First-principles data

transition-state theory on ωB97M-V//r²SCAN+rVV10 run on amorphous SiO2 with 4.1 OH per nm², reaction C4H7O2* + H2 → nPrCOOH + H* at a full inhibitor layer of butanoic acid (bound by nPrCOOH + OH* → C4H7O2* + H2O; 3.4 per nm²), 1.45 nm² cell, gas at 10 Pa (remark: r2SCAN+rVV10 missed its lab check on layers' densities and losses; a lower path may exist; one patch of a glass that a learned potential made; the saddle covers only part of the step; the slab has a lower form) finished: Arrhenius activation energy of the reaction from the adsorbed state (250 °C) = 1.69 eV, log10 of the rate constant of the reaction from the adsorbed state in s⁻¹ (250 °C) = -6.6, log10 of the reverse rate constant in s⁻¹ (250 °C) = 3.3, log10 of the reaction probability per collision (250 °C) = -19.0
transition-state theory on ωB97M-V//r²SCAN+rVV10 run on amorphous HfO2 with 6.7×10¹⁴ OH/cm², tetrakis(dimethylamido)hafnium adsorbed on a full inhibitor layer of butyl(dimethylamino)dimethylsilane (bound by SiMe2(nBu)(NMe2) + H* → SiC6H15* + C2H7N; 2.5 per nm²), less one molecule per cell,, 1.19 nm² surface unit cell, gas-phase pressure of 10 Pa (remark: not checked against measurements; one patch of a glass that a learned potential made; with estimated vibrations) finished: log10 of the equilibrium fractional coverage by the intact molecule, ignoring reactions (250 °C) = -12.1
rev-vdW-DF2//r²SCAN+rVV10 run on clean (110) facet of W, reaction MoO2(acac)2 → C10H13MoO6* + H* (by C-H scission; MoO2(acac)2 = bis(acetylacetonato)dioxomolybdenum) at a full inhibitor layer of (dimethylamino)trimethylsilane (bound by SiMe3(NMe2) → SiC5H14N* + ½ H2; 2.0 per nm²), less one molecule per cell,, simulation cell cross-section 1.48 nm² (remark: not checked against measurements) finished: transition-state energy (relative to the separated reactants) = -4.31 eV, activation barrier (from the adsorbed state) = 0.25 eV, shift of the transition-state energy by the inhibitor (inhibited less uninhibited surface, each at its best site) = 1.11 eV, reaction energy (from the separated reactants to the adsorbed products) = -5.12 eV
rev-vdW-DF2//r²SCAN+rVV10 run on bare TiN(100), MoCl5 adsorbed on a full inhibitor layer of 1-octanethiol (bound by OctSH → C8H17S* + ½ H2; 5.6 per nm²), less one molecule per cell,, 1.78 nm² cell (remark: not checked against measurements; the adsorbed precursor is ionized, so this holds only at about one per cell; the reference layer relaxed to a lower form) finished: molecular adsorption energy (negative if bound) = -0.92 eV
transition-state theory on rev-vdW-DF2//r²SCAN+rVV10 run on clean (0001) facet of Ru, reaction RuCp2 → C10H9Ru* + H* (by C-H scission; RuCp2 = bis(cyclopentadienyl)ruthenium) at a full inhibitor layer of ethanol (bound by EtOH → C2H5O* + ½ H2; 5.7 per nm²), 1.57 nm² surface unit cell, gas-phase pressure of 10 Pa (remark: not checked against measurements; an unconfirmed saddle; the inhibitors move aside, over an unknown barrier; with estimated vibrations) finished: Arrhenius activation energy of the reaction from the adsorbed state (250 °C) = 1.15 eV, log10 of the rate constant of the reaction from the adsorbed state in s⁻¹ (250 °C) = 1.0
transition-state theory on rev-vdW-DF2//r²SCAN+rVV10 run on clean (111) facet of Cu, reaction SiMe2Cl2 → C2H5Cl2Si* + H* (by C-H scission; SiMe2Cl2 = dichlorodimethylsilane), 0.88 nm² surface unit cell, gas-phase pressure of 10 Pa (remark: this method missed its lab check on sticking probabilities; assumes that the H is carried off; with estimated vibrations) finished: log10 of the net rate per site in s⁻¹, ignoring competing reactions (150 °C) = -12.4, log10 of the net rate per site in s⁻¹, ignoring competing reactions (250 °C) = -9.9, log10 of the net rate per site in s⁻¹, ignoring competing reactions (350 °C) = -8.2, log10 of the net rate per site in s⁻¹, ignoring competing reactions (450 °C) = -6.9
ωB97M-V//r²SCAN+rVV10 run on Si(110) surface with each topmost Si atom capped by one hydrogen atom, Si3H8 adsorbed, simulation cell cross-section 1.25 nm² (remark: not checked against measurements) finished: molecular adsorption energy (negative if bound) = -0.44 eV
rev-vdW-DF2//r²SCAN+rVV10 run on wurtzite CoO(0001) with 5.7 bridging OH per nm² (a model of cobalt's native oxide), reaction [C2H5O]* + Hf(NMe2)4 → NMe2* + [C2H5O]Hf(NMe2)3 (Hf(NMe2)4 = tetrakis(dimethylamido)hafnium) at a full inhibitor layer of ethanol (bound by EtOH + OH* → C2H5O* + H2O; 5.7 per nm²), 1.40 nm² cell (remark: not checked against measurements; other bonds change too; this method nearly closes the oxide's gap) finished: reaction energy (from the separated reactants to the adsorbed products) = -0.51 eV, reaction energy (from the separated reactants to the separated products) = 0.02 eV